Calculated properties

Compound, Symmetry, System, Theory, Remark, Result
tetragonal ordered K₀.₅Na₀.₅MgAs, P4mm, -, PET-OMAD-S (machine-learned potential), -, lowest optical phonon at the zone centre (negative if imaginary) 86.82 cm⁻¹
cubic In₂O₃, -, under biaxial strain of -3% in the (001) plane, r2SCAN meta-GGA, doubtful, hole mass (harmonic mean over directions) 3.165 m_e